ytterbium hexaboride (#221) was studied in r2SCAN, where its cohesive energy per atom equals 6.07 eV atom⁻¹. cubic perovskite strontium titanate was studied in r2SCAN, where its cohesive energy per atom equals 6.44 eV atom⁻¹. B2 YAu (Pm-3m) (on the r2SCAN structure) was studied in RPA, where its cohesive energy per atom equals 4.63 eV atom⁻¹. Heusler-type trimanganese silicide (at the r²SCAN equilibrium geometry) was studied in RPA, where its cohesive energy per atom equals 3.25 eV atom⁻¹. Within r2SCAN, C15 LaRh2 (Fd-3m) is found to have a cohesive energy per atom of 5.66 eV atom⁻¹. claudetite (arsenic trioxide) (#14) was studied in r2SCAN+rVV10, where its cohesive energy per atom equals 4.23 eV atom⁻¹. In experiments on it, the cohesive energy is 4.1007 eV per atom (claudetite, 0 K). pyrite-type RuS2 (Pa-3) was studied in r2SCAN+rVV10, where its cohesive energy per atom equals 5.02 eV atom⁻¹. In the lab, it shows a cohesive energy of 4.88 eV per atom. iseite (Mn₂Mo₃O₈) was studied in r2SCAN, where its cohesive energy per atom equals 5.63 eV atom⁻¹. Within r2SCAN, tungsten tetraboride (#194) is found to have a cohesive energy per atom of 6.77 eV atom⁻¹. NbAu2 (P6/mmm) was studied in r2SCAN, where its cohesive energy per atom equals 4.59 eV atom⁻¹. Within r2SCAN, HgSb4S8 (C2/c) is found to have a cohesive energy per atom of 2.90 eV atom⁻¹. Within r2SCAN+rVV10, thallium copper niobium selenide (Tl₃CuNb₂Se₁₂) (#14) is found to have a cohesive energy per atom of 3.70 eV atom⁻¹. Within AFQMC, mercurous chloride (#139) (after r2SCAN+rVV10 structural relaxation) is found to have a cohesive energy per atom of 1.65 eV atom⁻¹. Experimentally, it has a cohesive energy of 631.21 kJ/mol for Hg2Cl2 (298 K). Within r2SCAN, gadolinium rhodium silicide (GdRh₂Si₂) (#139) is found to have a cohesive energy per atom of 6.02 eV atom⁻¹. dicalcium magnesium disilicate (#113) was studied in r2SCAN, where its cohesive energy per atom equals 6.15 eV atom⁻¹. Within r2SCAN, vanadium aluminum carbide MAX phase (#194) is found to have a cohesive energy per atom of 5.72 eV atom⁻¹. Within r2SCAN+rVV10, avicennite (thallium(III) oxide) is found to have a cohesive energy per atom of 3.49 eV atom⁻¹. As measured, it has a cohesive energy of 3.12 eV per atom (heats of formation). chromium hexacarbonyl (#62) was studied in r2SCAN+rVV10, where its cohesive energy per atom equals 5.93 eV atom⁻¹. Within r2SCAN, K2CrO4 (Pnma) is found to have a cohesive energy per atom of 4.51 eV atom⁻¹. Na₂CdGe₂S₆ (#9) was studied in r2SCAN, where its cohesive energy per atom equals 3.43 eV atom⁻¹. NaCl-type thorium mononitride was studied in r2SCAN, where its cohesive energy per atom equals 7.08 eV atom⁻¹. In the lab, it shows a cohesive energy of 1426 kJ/mol (heats of formation). MoPt2-type VPt₂ was studied in r2SCAN, where its cohesive energy per atom equals 5.96 eV atom⁻¹. Within r2SCAN, CaPtO3 (Cmcm) is found to have a cohesive energy per atom of 5.03 eV atom⁻¹. Within r2SCAN, Ti2InC (P63/mmc) is found to have a cohesive energy per atom of 5.63 eV atom⁻¹.